Crystal; Symmetry; System; Functional; Cell volume per atom [Å3/atom]
TiTaCo; Fmmm; +4.5% biaxial strain in the (010) plane; PET-MAD-S 1.6 (machine-learned potential); 15
ordered Ni₃Si₀.₅Ge₀.₅; P4/mmm; P4/mmm order with 33% unlike pairs; DFT (PBEsol); 11
Au2CuPbTe4; I-42m; -; r2SCAN+SOC; 31
Al2S3; Cm; -; r2SCAN meta-GGA; 24